Calculated properties

Formula	Symmetry	System	Method	Remark	Result
MgCl2 in its bulk form	R-3m	etch reaction MgCl2(s) + 2 HNMe2(g) → Mg(NMe2)2(g) + 2 HCl(g)	HSE06-D3(BJ)//r2SCAN+rVV10	only r2SCAN+rVV10 has a lab check's verdict	overall reaction energy per atom removed 6.09 eV
titanium-doped Hf0.5Zr0.5O2 in the polar Pca2_1 phase, Ti on 6.25% of cation sites	-	(111) film at +2% biaxial strain, one quasi-random Hf15Zr15Ti2O64 cell, uniform polarization reversal with the polar and spacer layers swapping roles	HSE06 on r2SCAN+rVV10 geometries	another path to the same state is lower	theoretical band gap (at the transition state) 5.10 eV
bare Cu(111) surface	-	reaction Ru(EtCp)2 → C14H17Ru* + H* (by C-H scission; Ru(EtCp)2 = bis(ethylcyclopentadienyl)ruthenium) at a full inhibitor layer of ethanol (bound by EtOH → C2H5O* + ½ H2; 4.7 per nm²), less one molecule per cell,, 1.48 nm² cell	r2SCAN+rVV10	not checked against measurements; the inhibitors move aside, over an unknown barrier	reaction energy (from the separated reactants to the adsorbed products) -0.48 eV
bare C54-TiSi2(001) vs. a-SiO2 (4.1 OH/nm²)	-	initial uptake of Mo(C6H6)2 with no inhibitor, precursor at 10 Pa	transition-state theory on optB88-vdW//r2SCAN+rVV10 (no better than guessing on published processes)	r2SCAN+rVV10 missed its lab check on sticking probabilities; first steps on ideal surfaces, not a film's selectivity; one patch of a glass that a learned potential made; the limits are for a further step that takes 1 s or no time; the slab has a lower form; this approach missed its lab check on selectivity; uptake on SiO2 may be too low; uptake on TiSi2(001) may be too low	lower limit of log10 of the uptake rate on TiSi2(001) over that on SiO2 (150 °C) -9.5; lower limit of log10 of the uptake rate on TiSi2(001) over that on SiO2 (250 °C) -7.9; lower limit of log10 of the uptake rate on TiSi2(001) over that on SiO2 (350 °C) -6.5; upper limit of log10 of the uptake rate on TiSi2(001) over that on SiO2 (150 °C) -6.1; upper limit of log10 of the uptake rate on TiSi2(001) over that on SiO2 (250 °C) -2.2; upper limit of log10 of the uptake rate on TiSi2(001) over that on SiO2 (350 °C) 0.6